Calculated properties

Formula; System; Functional; Remark; C_Q(²H) [MHz]; Electric-field-gradient (EFG) asymmetry η
low-density amorphous InGaZnO₄ (5.24 g/cm³); "H atom (neighbours Ga at 1.64 Å (which has 3 O), Ga at 1.85 Å (3 O); nearest O at 2.71 and 2.76 Å) at an O vacancy holding two H (charge 0; as two H on metals; the missing O was bonded to 2 Ga and 1 Zn; nearest metals Ga at 1.7 Å, Ga at 1.9 Å, Zn at 3.4 Å, In at 3.9 Å and Ga at 4.1 Å)"; r2SCAN; "such values missed their lab check, which had only other elements; a learned potential made the glass"; 0.084; 0.10